Calculated properties

Pt2Si (I4/mmm), [100] tensile deformation with full transverse and shear relaxation
functional: DFT-r2SCAN
separation of the platinum–silicon neighbours most extended by the load at 0% applied tensile strain: 2.471 Å
separation of the platinum–silicon neighbours most extended by the load at 1% applied tensile strain: 2.481 Å
separation of the platinum–silicon neighbours most extended by the load at 2.5% applied tensile strain: 2.499 Å
separation of the platinum–silicon neighbours most extended by the load at 5% applied tensile strain: 2.530 Å
separation of the platinum–silicon neighbours most extended by the load at 7.5% applied tensile strain: 2.563 Å
separation of the platinum–silicon neighbours most extended by the load at 8.8% applied tensile strain: 2.580 Å